| Crystal | Case | Theory | Remark | Total electron-impact ionization cross section at 50 eV [Å²] | Total electron-impact ionization cross section at 70 eV [Å²] | Total electron-impact ionization cross section at 100 eV [Å²] | Total electron-impact ionization cross section at 200 eV [Å²] | Total electron-impact ionization cross section at 500 eV [Å²] | Total electron-impact ionization cross section at 1000 eV [Å²] |
|---|---|---|---|---|---|---|---|---|---|
| gaseous SnH2(py) | name: dihydrido(pyridine)tin | binary-encounter-Bethe (BEB) theory on G0W0 levels//ωB97X-D3(BJ) | not checked against measurements | 18.5 | 18.8 | 17.8 | 13.6 | 7.80 | 4.69 |
| gaseous Ti(SH)2 | name: bis(sulfanyl)titanium | binary-encounter-Bethe (BEB) theory on G0W0 levels//ωB97X-D3(BJ) | not checked against measurements | 13.1 | 13.2 | 12.4 | 9.40 | 5.36 | 3.21 |
| gaseous Ru(CO)3(OH2) | name: aquatricarbonylruthenium | binary-encounter-Bethe (BEB) theory on G0W0 levels//ωB97X-D3(BJ) | not checked against measurements | 17.2 | 18.7 | 18.7 | 15.6 | 9.58 | 5.92 |
| gaseous AlMe(NMe3) | name: methyl(trimethylamine)aluminium | binary-encounter-Bethe (BEB) theory on G0W0 levels//ωB97X-D3(BJ) | not checked against measurements | 18.8 | 19.2 | 18.2 | 13.9 | 7.93 | 4.75 |
| gaseous Hf(NEt2)2 | name: bis(diethylamido)hafnium | binary-encounter-Bethe (BEB) theory on G0W0 levels//ωB97X-D3(BJ) | not checked against measurements | 34.5 | 35.7 | 34.2 | 26.6 | 15.4 | 9.25 |
| gaseous Mo(C6H6)(CO)2 | name: (benzene)dicarbonylmolybdenum | binary-encounter-Bethe (BEB) theory on G0W0 levels//ωB97X-D3(BJ) | not checked against measurements | 26.3 | 27.7 | 26.9 | 21.5 | 12.7 | 7.74 |